Computed values

| crystal | system | functional | remark | result |
|---|---|---|---|---|
| H2(a) → 2 H(a) over Mo(321) predosed with F to 10.8 atoms/nm² | A = 1.11 nm² | rev-vdW-DF2 | - | stretched H–H distance of the dissociating bond in the transition state 0.99 Å; ν‡ (magnitude of the imaginary frequency, fixed slab) 425 cm-1; net QTAIM charge on the adsorbate in the transition state -0.24 e; ZPE difference between transition state and initial state -0.01 eV |
| H2(a) → 2 H(a) over Ir(111) predosed with Si to 16.5 atoms/nm² | A = 1.03 nm² | rev-vdW-DF2 | the layer has a lower arrangement that the search missed; the layer is metastable | stretched H–H distance of the dissociating bond in the transition state 1.02 Å; ν‡ (magnitude of the imaginary frequency, fixed slab) 1139 cm-1; net QTAIM charge on the adsorbate in the transition state -0.31 e; ZPE difference between transition state and initial state -0.04 eV |
| H2* + O* -> OH* + H* step on the Ru(0001) slab | - | rev-vdW-DF2 | - | stretched H–H distance of the dissociating bond in the transition state 1.00 Å; H-O separation at the saddle point for the nascent bond 1.37 Å; ν‡ (magnitude of the imaginary frequency, fixed slab) 1190 cm-1; net QTAIM charge on the adsorbate in the transition state -0.78 e; ZPE difference between transition state and initial state -0.04 eV |
| reaction H2* + Cl* → HCl* + H* on Si/Ti-terminated C54-TiSi2(131) (axes a < b < c) | - | rev-vdW-DF2 | freeing the products takes more than this barrier; a reactant or product has no intact minimum | stretched H–H distance of the dissociating bond in the transition state 1.48 Å; H-Cl separation at the saddle point for the nascent bond 1.40 Å; ν‡ (magnitude of the imaginary frequency, fixed slab) 180 cm-1; net QTAIM charge on the adsorbate in the transition state -0.62 e; ZPE difference between transition state and initial state -0.08 eV |